orthorhombic ordered Na0.25Rb0.75H [Fmm2, no. 42] by DFT (PBE) -> theoretical electronic band gap 2.72 eV
NiCuAl [F-43m] by PET-OMat-S (machine-learned potential) -> average volume per atom 14.3 A^3/atom
trigonal Cd1 Hg1 Te3 Zn1 [P3m1, no. 156] by Stillinger-Weber (force field) -> elastic modulus C44 15.20 GPa, Poisson's ratio (Voigt–Reuss–Hill average) 0.327, aggregate compressional wave velocity VP 3.275 km s⁻¹, transverse wave speed cT in a polycrystalline solid 1.659 km s⁻¹, Debye temperature (elastic) 174.7 K
SrAl2TiO6 [P4/mmm], on the lattice of BaAl2TiO6 by SCAN -> theoretical electronic band gap 0.48 eV
orthorhombic Cr2 Dy1 Ge6 Mn4 [Cmm2, no. 35] by DFT (PBE) -> formation energy from the elements -0.26 eV atom⁻¹
tetragonal O3 W1 [P4/nmm, no. 129] by HSE06 hybrid DFT -> theoretical direct gap Eg,dir 1.660 eV [measured: O3 W1 (P21/c): smallest direct gap = 3.5 eV (direct optical gap, photoelectrochemical)]
hexagonal V2N by vdW-DF-C09 -> electronic density of states near the Fermi level (within about 0.2 eV) 0.526 states/eV per atom
rhombohedral Cu1 In1 Te2 [R-3m, no. 166] by PET-MAD-S 1.6 (machine-learned potential) -> Voigt–Reuss–Hill shear modulus 18.90 GPa, polycrystalline Young's modulus (Hill) 51.08 GPa, elastic modulus C11 77.82 GPa, elastic modulus C12 50.93 GPa, elastic modulus C13 39.61 GPa, elastic modulus C33 99.53 GPa [measured: Cu1 In1 Te2 (chalcopyrite, I-42d): Young's modulus = 64 GPa (ultrasound)]
3R-TaS2 [R3m] by DFT-LDA -> electronic density of states near the Fermi level (within about 0.2 eV) 0.730 states/eV per atom, ⟨vF⟩ 2.867 10⁵ m/s
monoclinic ordered Ta0.5Nb0.5P [Pc, no. 7], +1% biaxial strain in the (001) plane by DFT (PBEsol) -> strain energy per atom 3.626 meV/atom, average in-plane normal stress (+ tensile, − compressive) 3.793 GPa
tetragonal As1 Gd2 O2 [I4/mmm, no. 139] by MACE-MPA-0 (machine-learned potential) -> average volume per atom 18.9 A^3/atom
orthorhombic Cr1 Nb1 S4 [Cmmm, no. 65] by DFT-LDA -> net magnetization 0.38 Bohr magnetons per atom
monoclinic Ge1 Mg1 O3 [C2/m, no. 12] by optB88-vdW (remark: doubtful: it includes the strain energy of another functional's geometry) -> formation energy from the elements -2.41 eV atom⁻¹ [measured: Ge1 Mg1 O3 (phase not stated): formation enthalpy = -1208.3 kJ/mol (298 K)]
orthorhombic Cu1 O3 Si1 [Ibam, no. 72] by DFT (PBE) -> ρ 3.855 g/cm3, average nearest-neighbor distance 1.702 Å, unit-cell parameter a 8.493 Å, b lattice parameter 10.18 Å, c-axis length 5.568 Å, avg. NN distance at the Cu site (4 neighbors) 1.938 Å
Al2AgCu [P-6m2], on the lattice of Co2AgCu by DFT (PBEsol) -> in-plane ρλ product 10.43 10⁻¹⁶ Ω m², ρ0λ along c 8.096 10⁻¹⁶ Ω m²
orthorhombic B5 In1 N3 P3 [Amm2, no. 38] by r2SCAN+rVV10 -> electron effective mass m* 0.17 m0
orthorhombic Nb1 Si4 Ti1 W2 [Pmm2, no. 25], +2% uniaxial strain along [010], other dimensions held by rev-vdW-DF2 -> electronic density of states near the Fermi level (within about 0.2 eV) 0.495 states/eV per atom, strain energy per atom 5.370 meV/atom, σ_uniaxial (tensile > 0) 5.895 GPa
hexagonal Dy2 Ni12 P7 [P-6, no. 174] by DFT (PBE) -> average volume per atom 12.4 A^3/atom
L10 AuCu, +2% biaxial strain in the (001) plane, other dimensions held by PET-OMat-S (machine-learned potential) -> strain energy per atom 9.827 meV/atom, average in-plane normal stress (+ tensile, − compressive) 5.018 GPa
rhombohedral Ag1 Cu1 Ni4 Sn2 [R-3m, no. 166], +2.4% uniaxial strain along [1-100], other dimensions held by DFT (PBE) -> average nearest-neighbor distance 2.578 Å, minimum first-shell distance around Cu 2.532 Å, largest Cu–ligand distance in the first coordination shell 2.681 Å
hexagonal Ga1 S1 [P63/mmc, no. 194], started as NiAs type by optB88-vdW -> electronic density of states near the Fermi level (within about 0.2 eV) 0.324 states/eV per atom, ⟨vF⟩ 6.867 10⁵ m/s, energy difference ΔE with respect to the P-6m2 phase 231.2 meV/atom
trigonal Bi1 Lu1 O3 [P3m1, no. 156] by MACE-MPA-0 (machine-learned potential) -> average volume per atom 14.1 A^3/atom
rhombohedral As1 Ga2 In2 P3 [R3m, no. 160], +1.5% biaxial strain in the (0001) plane by GFN1-xTB (tight binding) -> average volume per atom 24.8 A^3/atom
rhombohedral ordered Ge0.75Si0.25 [R3m, no. 160], -1.5% biaxial strain in the (0001) plane by DFT-LDA (remark: without LO-TO splitting) -> highest-frequency Γ mode without LO–TO splitting 415 cm⁻¹